First-principles data

Crystal  Symmetry  Case  Theory  Remark  Result
tetragonal Mo$_2$RhCo  P4/mmm, tetragonal  -  PBEsol  -  mean density of states in a window of roughly ±0.4 eV centred on E$_F$ 0.788 states/eV per atom; maximum phonon frequency at Γ (simulation cell) 246.7 cm^-1
trigonal Mn$_2$Al$_4$GaGe  P$\bar{3}$m1, trigonal  2:2 superlattice  r2SCAN  -  net magnetic moment μ 0.21 Bohr magnetons per atom
tetragonal LaPrS$_2$Cl$_2$  P4mm, tetragonal  1:1 superlattice  PBEsol  -  cell volume per atom 22.2 Å^3/atom
monoclinic ScGaGeTe  P2/m, monoclinic  1:1 superlattice  LDA  doubtful: it includes the strain energy of another functional's geometry  formation enthalpy -0.46 eV per atom
tetragonal HfFeIr$_2$Co$_2$Ga$_2$  P$\bar{4}$m2, tetragonal  -  HSEsol  -  net magnetic moment μ 0.75 Bohr magnetons per atom
orthorhombic Sn$_2$MoWO$_8$  Pmm2, orthorhombic  2:2 superlattice  r2SCAN  -  mean density of states in a window of roughly ±0.4 eV centred on E$_F$ 0.568 states/eV per atom
rhombohedral V$_3$Mo$_3$RhGa  R$\bar{3}$, rhombohedral  2:2 superlattice  AM05  -  mean density of states in a window of roughly ±0.4 eV centred on E$_F$ 1.087 states/eV per atom
YInN  P3m1  2 + 2 superlattice  PBEsol  -  mean density of states in a window of roughly ±0.4 eV centred on E$_F$ 0.403 states/eV per atom
Sr2Ni4GaGe  Pmm2  1 + 1 superlattice  r2SCAN  -  computed band-gap energy 0.00 eV
Y2BiO2  I4/mmm  -  r2SCAN  -  index of refraction at 193 nm 1.422; absorption index k at 193 nm 1.325
Ti2Ru3Sb2  R3m  -  MACE-MPA-0 (machine-learned potential)  -  formation enthalpy -0.58 eV per atom
tetragonal NiPdB  P4/mbm, tetragonal  1:1 superlattice  SOGGA11  -  formation enthalpy -0.11 eV per atom
orthorhombic CaAuZn  Pnma, orthorhombic  -  r2SCAN  -  cell volume per atom 21.1 Å^3/atom
tetragonal TiNb$_2$Cd  P4$_2$/mmc, tetragonal  -  PBEsol  -  formation enthalpy 0.09 eV per atom
monoclinic MgPb$_2$SnSe$_2$S$_2$  Cm, monoclinic  1:1 superlattice  MACE-MPA-0 (machine-learned potential)  -  formation enthalpy -0.68 eV per atom
hexagonal V$_4$C$_2$SnGe  P$\bar{6}$m2, hexagonal  1:1 superlattice  PBEsol  -  cell volume per atom 12.3 Å^3/atom